Computed values

Ni2LaSi2 [I4/mmm, no. 139] was studied in r²SCAN, where its magnetic moment equals 0.00 μB per atom. Within r²SCAN, ZrNF [R-3m, no. 166] is found to have a magnetic moment of 0.00 μB per atom. Within r2SCAN+U, Ho8Cr7O32S [I222, no. 23] (remark: 4f moments left out) is found to have a magnetic moment of 0.17 μB per atom. Within r2SCAN+rVV10, Cu2Pt [I4_1/amd, no. 141] is found to have a magnetic moment of 0.00 μB per atom. Within r²SCAN, Sc6SbSe5 [C2/m, no. 12] is found to have a magnetic moment of 0.00 μB per atom. Within r2SCANh, defect chalcopyrite Ga2CdTe4 is found to have a magnetic moment of 0.00 μB per atom. NbPdB [Pnma] was studied in r²SCAN, where its magnetic moment equals 0.00 μB per atom. Within r2SCAN+rVV10, Bi8Al15RhAs8 [C2, no. 5] is found to have a magnetic moment of 0.00 μB per atom. SnCu5Th [Pnma, no. 62] was studied in r²SCAN, where its magnetic moment equals 0.00 μB per atom. InMg24Ca7O32 [Fmmm, no. 69] was studied in r2SCAN0 (remark: the magnetic order is undecided), where its magnetic moment equals 0.02 μB per atom. LiFeP [P4/nmm] was studied in r²SCAN, where its magnetic moment equals 0.00 μB per atom. Within r²SCAN, antiperovskite SnYb3O is found to have a magnetic moment of 0.00 μB per atom. Ga2MgSiN4 [Pmn2_1, no. 31] was studied in HSE06, where its magnetic moment equals 0.00 μB per atom. Within r²SCAN, Al3W2Ge [C2, no. 5] is found to have a magnetic moment of 0.00 μB per atom. La2CSe [R-3m, no. 166] was studied in HSE06, where its magnetic moment equals 0.00 μB per atom. CeTe2S [Cmcm] was studied in r2SCAN+rVV10 (remark: the magnetic order is undecided), where its magnetic moment equals 0.00 μB per atom. Within r²SCAN, Sc2BiO2 [I4/mmm, no. 139] is found to have a magnetic moment of 0.00 μB per atom. Within r2SCAN+rVV10, Sn4TeSe3 [Pm] is found to have a magnetic moment of 0.00 μB per atom. Within r2SCAN+rVV10, InZn3AgS5 [C222_1, no. 20] is found to have a magnetic moment of 0.00 μB per atom. AuGe15Te8Se8 [P1, no. 1] was studied in r²SCAN, where its magnetic moment equals 0.00 μB per atom. Au3Y7 [P6_3mc, no. 186] was studied in r²SCAN, where its magnetic moment equals 0.21 μB per atom. Within r2SCAN+rVV10, CuRbSe4 [P2_12_12_1, no. 19] is found to have a magnetic moment of 0.00 μB per atom. Within r²SCAN, Ti5FeSb2 [I4/mcm] (remark: the magnetic order is undecided) is found to have a magnetic moment of 0.31 μB per atom. ZnLa6Si2 [Immm, no. 71] was studied in r²SCAN, where its magnetic moment equals 0.00 μB per atom.